OH-terminated α-cristobalite SiO$_{2}$(101) bearing 4.9 single Si–OH groups per square nanometer, C atom (in C9H27N3Sn; bonded to 3 H and C; one of 2 alike) of reacted Sn(iPr)(NMe2)3 (turned into C9H27N3Sn (with H2 from the slab, on O)), 0.61 nm⁻² coverage
functional: HSE06 ΔSCF on r2SCAN+rVV10 geometries
remark: not checked against measurements; other products may be lower
core-level C 1s binding-energy shift (relative to C bonded to 3 H and C in gaseous Sn(iPr)(NMe2)3): 0.01 eV

O-precovered Ru(0001) (0.25 ML, hcp sites, 2×2), C atom (in C3H7ClSi; bonded to 2 H and 2 C) of reacted Si(nPr)Cl3 (split into C3H7ClSi (on O and Ru) and 2 × Cl (on Ru)), 0.99 nm⁻² coverage
functional: RPBE ΔSCF on r2SCAN+rVV10 geometries
remark: not checked against measurements; other products may be lower
core-level C 1s binding-energy shift (relative to C bonded to 2 H and 2 C in gaseous Si(nPr)Cl3, after adding the adsorbate-free surface's work function): -1.48 eV

OH-terminated amorphous Al$_{2}$O$_{3}$ (7.2 OH nm⁻²), C atom (in C3H9Si; bonded to 3 H and Si; one of 3 alike) of the adsorbed product of the step O-H* + SiMe3(NMe2) → O-SiMe3* + HNMe2, 0.90 nm⁻² coverage
functional: r2SCAN ΔSCF on r2SCAN+rVV10 geometries
remark: not checked against measurements; one small patch, and a learned potential made the glass; the surface is metastable, as it has a lower form; the product may have lower forms
ΔE$_{B}$(C 1s) relative to C bound to one Si and 3 H in gaseous (CH3)3SiN(CH3)2: -1.05 eV
C 1s XPS binding energy shift due to initial-state effects, relative to C attached to 3 H and Si in N-(trimethylsilyl)dimethylamine (TMSDMA) vapor: -0.27 eV
final-state term of ΔE$_{B}$(C 1s) relative to C bonded to 3 H and Si in gaseous (CH3)3SiN(CH3)2: -0.78 eV